Compound & System & Method & Remark & Quadrupole coupling C_Q of ¹⁷O [MHz] \\
\hline
InGaZnO$_4$ in a low-density amorphous state at 5.53 g/cm³ & O atom (bonded to 1 In, 1 Ga and 1 Zn; to 2 Ga and 1 Zn without the defect; 3.78 Å from the defect) at an O vacancy (charge +2; the missing O was bonded to 3 In and 1 Zn; nearest metals In at 2.2 Å, In at 2.4 Å, In at 2.8 Å, In at 3.3 Å and Zn at 3.5 Å) & LAK on r2SCAN geometries & such values missed their lab check; a learned potential made the glass; includes a lasting rearrangement of the glass & 5.48 \\